Calculated properties

- Sn2NiK2O6 (No. 20): PBE+U lattice constant a 6.774 Å, lattice constant b 10.84 Å, lattice constant c 11.37 Å
- MoWSn2S8 (No. 25): PBE+D3(BJ) lattice constant a 3.369 Å, lattice constant b 10.65 Å, lattice constant c 6.540 Å, density 5.478 g/cm³, mean distance to the nearest neighbour 2.436 Å, shortest distance from Mo to its first shell of neighbours 2.358 Å